Simulation summary

DFT (LDA) gives the (110) surface of Ca2BiF in P21/c (10.6 Å film) (remark: doubtful: it includes the strain energy of another functional's geometry) a surface energy σ of 0.71 J m⁻².
DFT (r2SCAN) gives the (110) surface of W2MoGe2Si4 in I4mm (9.1 Å film) a surface energy σ of 2.17 J m⁻².
hybrid DFT (HSE06) gives the (001) face of SnAu8 in I4/mmm, No. 139 (film thickness 8.2 Å) (remark: doubtful: it includes the strain energy of another functional's geometry) a surface energy σ of 0.87 J m⁻².
DFT (r2SCAN) predicts that the (10-11) face of Rh2Cr2C in R-3m, No. 166 (film thickness 9.3 Å) (remark: doubtful) has a surface energy σ of 2.04 J m⁻².
MACE-MPA-0 (machine-learned potential) gives the (101) face of ZnAg4Sc5 in P4/mmm, No. 123 (film thickness 9.9 Å) a surface energy σ of 1.34 J m⁻².
hybrid DFT (HSE06) predicts that the (100) face of CrNb4N5 in I4/m, No. 87 (film thickness 3.4 Å) (remark: doubtful: it includes the strain energy of another functional's geometry) has a surface energy σ of 1.35 J m⁻².
r2SCAN+rVV10+SOC predicts that the (11-20) surface of BaRh2Sb in R-3m (6.7 Å film) has a surface energy σ of 1.19 J m⁻².
DFT (r2SCAN) predicts that the (110) face of MnTa in Pm-3m, No. 221 (film thickness 6.4 Å) has a surface energy σ of 2.94 J m⁻².
hybrid DFT (HSE06) gives the (100) surface of Mg2Rh2Zn in P4/mbm (12.9 Å film) (remark: doubtful: it includes the strain energy of another functional's geometry) a surface energy σ of 1.66 J m⁻².
DFT (r2SCAN) gives the (010) face of Sc4SbBi3 in P2/c, No. 13 (film thickness 8.3 Å) a surface energy σ of 0.95 J m⁻².
HISS predicts that the (110) face of CuPt4Co3 in P4/mmm, No. 123 (film thickness 7.6 Å) (remark: doubtful: it includes the strain energy of another functional's geometry) has a surface energy σ of 1.83 J m⁻².
rigid-ion Morse (force field) predicts that the (100) face of ordered Mg0.75Zn0.25O in P4/nmm, No. 129 (film thickness 6.0 Å) has a surface energy σ of 1.98 J m⁻².
hybrid DFT (HSE06) predicts that the (11-20) surface of RbNbCl6 in R-3m (19.2 Å film) has a surface energy σ of 0.01 J m⁻².
DFT (r2SCAN) predicts that the (001) face of perovskite VYO3 in Pnma, No. 62 (film thickness 5.2 Å) has a surface energy σ of 1.57 J m⁻².
hybrid DFT (HSE06) predicts that the (11-20) face of Ga4PdRh2Y in R-3m, No. 166 (film thickness 10.5 Å) (remark: doubtful: it includes the strain energy of another functional's geometry) has a surface energy σ of 1.37 J m⁻².
HSE12 gives the (001) face of Ir2Cr in Cmcm, No. 63 (film thickness 10.6 Å) (remark: doubtful: it includes the strain energy of another functional's geometry) a surface energy σ of 2.94 J m⁻².
DFT-PBEsol predicts that the (001) surface of AgCuF3 in Pnma (5.5 Å film) has a surface energy σ of 0.25 J m⁻².
HISS gives the (11-20) face of Al3Cu2 in P-3m1, No. 164 (film thickness 4.1 Å) (remark: doubtful: it includes the strain energy of another functional's geometry) a surface energy σ of 1.07 J m⁻².
MACE-MPA-0 (machine-learned potential) gives the (100) face of NbHfAlO6 in P4_2nm, No. 102 (film thickness 9.3 Å) a surface energy σ of 0.99 J m⁻².
DFT-PBEsol gives the (10-11) surface of MgHfO3 in R-3 (8.7 Å film) a surface energy σ of 1.58 J m⁻².
DFT (r2SCAN) gives the (11-20) face of Ti2NAs in R3m, No. 160 (film thickness 4.7 Å) a surface energy σ of 1.76 J m⁻².
PBEsol+D3(BJ) gives the (001) face of Ga5Au2 in C2/c, No. 15 (film thickness 12.3 Å) (remark: doubtful: it includes the strain energy of another functional's geometry) a surface energy σ of 1.23 J m⁻².
DFT (r2SCAN) predicts that the (010) face of Pd5V in Cmmm, No. 65 (film thickness 11.4 Å) has a surface energy σ of 1.50 J m⁻².
PET-MAD-S 1.6 (machine-learned potential) predicts that the (010) face of VTi2Si3 in Amm2, No. 38 (film thickness 3.7 Å) has a surface energy σ of 2.33 J m⁻².
DFT (r2SCAN) predicts that the (110) face of Mo3WNb in I4mm, No. 107 (film thickness 8.9 Å) has a surface energy σ of 3.00 J m⁻².
DFT (r2SCAN) predicts that the (110) face of FeWV2 in Fm-3m, No. 225 (film thickness 4.2 Å) (remark: doubtful: a missing or small moment may come from starting with too little spin, or none) has a surface energy σ of 3.00 J m⁻².
hybrid DFT (HSE06) predicts that the (010) face of Al4Ni4CoTi in Cm, No. 8 (film thickness 8.1 Å) (remark: doubtful: it includes the strain energy of another functional's geometry) has a surface energy σ of 1.83 J m⁻².
r2SCAN+SOC predicts that the (100) surface of YCu2Si2 in I4/mmm (7.9 Å film) has a surface energy σ of 1.78 J m⁻².
SevenNet-l3i5 (machine-learned potential) predicts that the (100) face of FeYGe in I4/mmm, No. 139 (film thickness 4.0 Å) has a surface energy σ of 1.41 J m⁻².
DFT-PBEsol predicts that the (001) face of Al3NiY in Pnma, No. 62 (film thickness 10.6 Å) has a surface energy σ of 1.86 J m⁻².
r2SCAN+rVV10+SOC gives the (010) face of PbK2SeTe in P2_1/m, No. 11 (film thickness 13.5 Å) (remark: doubtful: it includes the strain energy of another functional's geometry) a surface energy σ of 0.30 J m⁻².
DFT-PBEsol predicts that the (101) face of Pb2Lu in I4/mmm, No. 139 (film thickness 10.9 Å) has a surface energy σ of 0.76 J m⁻².